First-principles data

When Ba₃ZnMoO₇ [Cmcm, no. 63] is calculated with r²SCAN with independent particles and HSE06's gap, at 589 nm, the birefringence at 589 nm (if below the direct band gap) is 0.001 and the n at 589 nm (for ħω < direct Eg) is 2.25.

We ran DFT (r2SCAN) on Ca₄Ga₂As₂S₃ [R3m, no. 160] and found that its V/N is 23 Å³ per atom.